r²SCAN run on cubic Li2Cd3Te4 (P-43m, no. 215) finished: clamped-ion dielectric permittivity ε(∞) = 6.47
HSEsol run on orthorhombic MgSnAsP (I2_12_12_1, no. 24) finished: clamped-ion dielectric permittivity ε(∞) = 8.55, frequency of the lowest Γ-point optical mode = 78 cm^-1, wavenumber of the highest vibrational mode at the Brillouin zone center with TO–LO splitting = 378 cm^-1
r²SCANh run on cubic Lu2W3O12 (Ia-3d, no. 230) finished: clamped-ion dielectric permittivity ε(∞) = 2.80, frequency of the lowest Γ-point optical mode = 22 cm^-1, wavenumber of the highest vibrational mode at the Brillouin zone center with TO–LO splitting = 1015 cm^-1
r²SCANh run on trigonal NaNbO3 (P-31c, no. 163) finished: clamped-ion dielectric permittivity ε(∞) = 3.70, frequency of the lowest Γ-point optical mode = -85 cm^-1, wavenumber of the highest vibrational mode at the Brillouin zone center with TO–LO splitting = 764 cm^-1
r²SCANh run on orthorhombic LiGaAl3P3Se2 (Cmc2_1, no. 36) finished: clamped-ion dielectric permittivity ε(∞) = 6.14, frequency of the lowest Γ-point optical mode = 41 cm^-1, wavenumber of the highest vibrational mode at the Brillouin zone center with TO–LO splitting = 492 cm^-1
r²SCAN run on monoclinic InGe2P (Cm, no. 8) finished: clamped-ion dielectric permittivity ε(∞) = 13.03
HSE06, on the structure from r²SCAN+U run on double perovskite La2NiTiO6 finished: clamped-ion dielectric permittivity ε(∞) = 5.03
r²SCAN run on Bi2As2O5S (P-1) finished: clamped-ion dielectric permittivity ε(∞) = 5.87